Calculated properties

We ran r2SCAN+rVV10 on a Li_i center in monoclinic ordered Mg0.5Cd0.5Te0.25Se0.75 (space group C2, monoclinic) (remark: may include the filling of a band) and found that its binding energy of a single interstitial Li atom is -0.04 eV and its insertion voltage V_ins (one Li atom added) is -0.04 V.
We ran r2SCAN on a Li_i center in rhombohedral Zr5Sc3N8 (space group R-3m, rhombohedral) and found that its binding energy of a single interstitial Li atom is -3.45 eV, its insertion voltage V_ins (one Li atom added) is -3.45 V, its ΔV on adding one Li atom is 6.6 Å³ and its change in total magnetic moment of the cell on adding one Li atom is 0.00 μB.